Simulation summary

formula	case	method	remark	shortest distance from the molecule's Hf to the surface's O [Å]	shortest distance from the molecule's Hf to the surface's N [Å]	shortest distance from the molecule's Cl to the surface's Hf [Å]	elongation of the molecule's most stretched Hf-Cl bond on adsorption [%]	net Bader charge of the adsorbed molecule [e]
monoclinic HfO2(001) after amination to coverages of 3.8 nm⁻² bridging NH2 and 3.8 nm⁻² bridging OH	HfCl4 adsorbed, surface cell area 1.06 nm²	r2SCAN+rVV10	the slab has a lower form	2.05	2.58	2.89	8	-0.13